[rVV10] Pt2VSe6 (P-31m): lattice parameter a = 6.484 Å, lattice parameter c = 5.402 Å
[DFT-r2SCAN] Al2Ag3La (P6/mmm), silicon replacing aluminum (Si_Al), 1 in 12: lattice parameter a = 5.747 Å, lattice parameter c = 4.236 Å, ⟨d_NN⟩ (dopant site, 6-fold coordination) = 2.670 Å, change in cell volume per atom = -0.200 %
[DFT-r2SCAN] GaMnGe (P4/nmm), tin replacing manganese (Sn_Mn), 1 in 8: lattice parameter a = 4.111 Å, lattice parameter c = 5.938 Å, ⟨d_NN⟩ (dopant site, 12-fold coordination) = 2.866 Å, change in cell volume per atom = 4.958 %
[DFT-r2SCAN] A15 AuTi3, molybdenum replacing titanium (Mo_Ti), 1 in 24: lattice parameter a = 5.079 Å, ⟨d_NN⟩ (dopant site, 14-fold coordination) = 2.942 Å, change in cell volume per atom = -0.300 %
[DFT-r2SCAN] TiZrN (Pmmn): lattice parameter a = 3.187 Å, b = 4.109 Å, lattice parameter c = 6.623 Å, ρ_calc = 5.863 g/cm³, mean NN distance = 2.124 Å, shortest interatomic distance = 2.059 Å
[DFT-PBEsol] Ge2STe (R3m), bismuth replacing tellurium (Bi_Te), 25% Bi: lattice parameter a = 3.968 Å, lattice parameter c = 19.57 Å, ⟨d_NN⟩ (dopant site, 6-fold coordination) = 2.907 Å, change in cell volume per atom = -0.811 %
[DFT-HSE06] InBPSb (P3m1): lattice parameter a = 3.886 Å, lattice parameter c = 6.609 Å, ρ_calc = 5.348 g/cm³, mean NN distance = 2.202 Å, average nearest-neighbor distance around In (CN = 4) = 2.567 Å
[DFT-r2SCAN] Ti5Ta3N4 (P4mm), Zr substituting for Ti (site 1 of 5), 1 in 20: lattice parameter a = 3.063 Å, lattice parameter c = 16.26 Å, average distance from the dopant site to its nearest neighbor = 2.408 Å, change in cell volume per atom = 1.054 %